Within rVV10, C<sub>12</sub>H<sub>12</sub>Br<sub>4</sub>CuN<sub>2</sub> in P-1, no. 2 (-0.8% biaxial strain parallel to (100)) (remark: doubtful: a missing or small moment may come from starting with too little spin, or none) is found to have a density of states N(E) averaged over approximately E<sub>F</sub> ± 0.4 eV of 0.086 states/eV per atom.

Within PBEsol, Bi2 Ta1 in Pnma, no. 62 is found to have a density of states N(E) averaged over approximately E<sub>F</sub> ± 0.4 eV of 0.709 states/eV per atom.

Within HSE06, Hf1 Sb4 Sr2 Zr1 in P2/m, no. 10 (constrained to the Ca<sub>2</sub>HfZrSb<sub>4</sub> lattice) is found to have a computed E<sub>g</sub> of 0.0 eV.

Be1 Cd6 Te7 in R3, no. 146 was studied in HSE06, where its computed E<sub>g</sub> equals 1.8 eV.